DFT results

With PBE0-D3(BJ)/SMD//B3LYP-D4, we obtain for the aqueous cleavage of the In-O bond of In(OH)2(H2O)-OSi(OH)3 (a cluster model of a silicate of In) by F⁻ (3 further explicit waters, etchant at 1 mol/L, a path on which the metal first binds the new group) (remark: this method missed its lab check; the change with temperature is unreliable; the metal has fewer neighbors than in many solids, so may react far more easily than its film; the metal may hold too few waters; ωB97M-V's barriers on metals are below measured ones; forms with a further bridge, which can be much lower, were left out) a common logarithm of the transition-state theory (TST) rate per bond per second in 1 molar etchant at 80 °C of 8.5.
With DFT (r2SCAN), we obtain for tungsten substituting for niobium in ferroelectric lithium metaniobate (remark: this charge state isn't settled) a nearest-neighbor W-O distance (charge state -1) of 1.89 Å and a tungsten displacement from the lattice site in the -1 charge state of 0.11 Å.
With DFT (r2SCAN), we obtain for an O atom (bonded to 2 In, 1 Ga and 1 Zn; 3.70 Å from the defect) at interstitial H (charge -1; as a hydroxyl; nearest metals Zn at 2.5 Å, In at 2.6 Å, Zn at 2.6 Å, Zn at 2.9 Å and Zn at 3.0 Å) in a-In–Ga–Zn–O with cation ratio In:Ga:Zn = 1:1:2 (remark: such values missed their lab check; a learned potential made the glass; it may ionize in a larger cell; metals trap two of the electrons, and in HSE06 such forms are almost never as stable as charge +1; includes a lasting rearrangement of the glass; the sign means little, as η is near 1) a C_Q (e²qQ/h) of ¹⁷O of 2.86 MHz and an electric field gradient asymmetry parameter of 0.95.
Calculations on the reaction [C2H5O]* + Ru(EtCp)2 → EtCp* + [C2H5O]Ru(EtCp) (Ru(EtCp)2 = bis(ethylcyclopentadienyl)ruthenium) at a full inhibitor layer of ethanol (bound by EtOH → C2H5O* + ½ H2; 6.7 per nm²), less one molecule per cell, on TiN(100) (clean surface) (1.78 nm² cell) with r²SCAN+rVV10 (remark: not checked against measurements; a lower path may exist; from a constrained structure, not a true saddle; its electronic state is in doubt) yield an activation energy Ea referenced to the adsorbed state of 5.89 eV.
Calculations on V_Ni-V_Si divacancy in nickel monosilicide (space group Pnma) with PBEsol + transition-state theory with r²SCAN vibrations (remark: the same calculation in r2SCAN missed its lab check on diffusion in compounds; a lower path may exist) yield a log10 of the defect diffusion coefficient along the c axis in cm²/s at 300 °C of -9.8.
With HSE06 (partly with r²SCAN force constants) + T-matrix and Boltzmann transport, we obtain for oxygen in an interstitial position in zincblende boron nitride (charge -2, no free-carrier scattering) (remark: the same calculation in r2SCAN missed its lab check on dopants that give free carriers; the defect's scattering is probably a little low) a n_defect for a 10% reduction in κL at 300 K of 3e+18 cm⁻³ and a n_defect for a 50% reduction in κL at 300 K of 4.3e+19 cm⁻³.
With RPBE, we obtain for off-center substitutional Cl at the Si site in lanthanum disilicide (space group I4₁/amd) (remark: not checked against measurements) a relative formation energy of Cl (most stable site = 0) under extreme La-rich conditions, at which a native defect forms at no energy cost of 0.00 eV, a relative formation energy of Cl (most stable site = 0) under extreme Si-rich conditions, at which a native defect forms at no energy cost of 1.09 eV and an E_f − E_f,min for Cl sites at mid-range chemical potentials of 0.00 eV.
Calculations on the gas-phase reaction ZnCl(NiPr2) → ZnHCl + iPrN=CMe2 with transition-state theory on PBE0-D3(BJ) (remark: not checked against measurements) yield a log10 of the high-pressure-limit unimolecular rate constant k∞ in s⁻¹ at 200 °C of -5.6, a log10 of the high-pressure-limit unimolecular rate constant k∞ in s⁻¹ at 300 °C of -2.4 and a log10 of the high-pressure-limit unimolecular rate constant k∞ in s⁻¹ at 400 °C of 0.0.
With rev-vdW-DF2, we obtain for CHNH₂* dissociation to CHNH* + H* on Si-terminated PtSi(011) (cell axes ordered b < a < c) (remark: this method missed its lab check) a reaction barrier measured from the adsorbed reactant of 0.85 eV.
Calculations on hydrogen in an interstitial position neighboring substitutional carbon in diamond cubic elemental silicon (charge +1, C3v symmetry, local vibrational mode: the highest of 4, mainly a stretch of C-H) with HSE06 at r²SCAN's lattice yield a harmonic mode frequency ω at a supercell size of 64 sites of 2808 cm⁻¹.
With B2GP-PLYP-D3(BJ)//ωB97X-D3(BJ), we obtain for the gas-phase dissociative electron attachment e⁻ + ZrCl3(NHtBu) → ZrCl2(NHtBu) + Cl⁻ (remark: not checked against measurements) a reaction threshold energy from thermochemistry at 0 K of 1.57 eV.
With hybrid DFT (HSE06), we obtain for As on Hf's site in monoclinic HfO2 (space group P21/c) (net spin 1 μB at charge 0 and 0 μB at charge -1) (remark: one charge is never the lowest (negative U); such energies were too low in their lab check) a vertical emission energy for radiative capture of an electron by the defect in charge state 0 of 2.62 eV and a vertical optical ionization energy, electron to the conduction band, initial charge state -1 of 4.83 eV.
Calculations on gaseous TeHCl with PBE0-D3(BJ) yield a distance from the central Te to the ligand H atom of 1.661 Å, a distance from the central Te to the ligand Cl atom of 2.332 Å, a central Te atomic charge from intrinsic atomic orbitals of 0.32 e and a Bader charge of the central Te atom of 0.67 e.
Calculations on Nb_Mo–H_ad complex in free-standing monolayer 2H-MoS₂ with hybrid DFT (HSE06) (remark: the same atoms are lower as another defect; such sites, shapes and spins missed their lab check) yield a net spin magnetic moment (q = -1) of 1 μ_B, a Nb–S bond length to the nearest neighbor (q = -1) of 2.43 Å, an atomic charge of Nb by Bader partitioning, total charge -1 of 1.68 e, a H–S bond length to the nearest neighbor (q = -1) of 1.38 Å, a vertical distance of H above the outermost atomic plane, charge -1 of 1.14 Å and an atomic charge of H by Bader partitioning, total charge -1 of 0.02 e.
With CCSD(T)//ωB97X-D3(BJ), we obtain for the gas-phase dissociative electron attachment e⁻ + PCl2(OiPr) → PCl(OiPr)⁻ + Cl (remark: not checked against measurements) a reaction threshold energy from thermochemistry at 0 K of 2.43 eV.
With DFT (r2SCAN), we obtain for polar orthorhombic (Pca21) Hf₀.₅Zr₀.₅O₂ with La on 6.25% of the cation sites and compensating vacancies on 1.56% of the O sites ((001) film at +1% biaxial strain, one quasi-random Hf15Zr15La2O63 cell, uniform polarization reversal through the tetragonal structure) (remark: not checked against measurements; the tetragonal structure is no minimum here, so the path may pass by others) a barrier height for polarization switching of 60.2 meV per formula unit, an energy of the switched state relative to the initial state, with the dopant sites unchanged of 38.6 meV per formula unit and a Ps = ΔP/2 along the c axis of 41.3 μC/cm2.